{"formula": "Nb2TaC3", "sg": "P-6m2, No. 187", "xc": "GGA-PBEsol", "volume [Å3/atom]": 11.3}
{"formula": "ordered Sn0.5Ge0.5S2", "case": "atomically thin sheet, uniaxially strained in-plane by -2%, normal to a shortest lattice vector", "xc": "HSEsol", "ionisation energy [eV]": 7.15}
{"formula": "ordered Al0.5Ga0.5P0.5As0.5", "sg": "Cm, No. 8", "xc": "PET-OMat-S (machine-learned potential)", "E_f [eV per atom]": -0.46}
{"formula": "Ge2Bi2Te5", "sg": "Cm, No. 8", "case": "+1% (010) biaxial strain", "xc": "PET-OMAD-S (machine-learned potential)", "strain energy [meV/atom]": 1.406, "average in-plane stress (σ_xx + σ_yy)/2 (tensile > 0) [GPa]": 0.705}